HSEsol gives neutral interstitial oxygen in Ge3SiO8 in Cmmm, No. 65 (24 atoms/cell) a calculated largest energy gap near the Fermi level of 3.688 eV and a calculated HOMO-LUMO gap of 3.688 eV.
r2SCAN predicts that PbSnTe2 (lead tin telluride) in R-3m, No. 166 has a calculated largest energy gap near the Fermi level of 0.620 eV and a calculated HOMO-LUMO gap of 0.620 eV.
HSE06@PBE gives inverse spinel zinc orthostannate in Imma, No. 74 a calculated largest energy gap near the Fermi level of 2.592 eV and a calculated HOMO-LUMO gap of 2.592 eV.
HSE06 predicts that tin on the aluminum site in γ-lithium aluminum oxide (1 of 8 replaced) has a calculated largest energy gap near the Fermi level of 3.695 eV, a calculated HOMO-LUMO gap of 0.894 eV, a total spin magnetic moment of the cell of 1 μB and a maximum site-projected spin moment of 0.135 μB.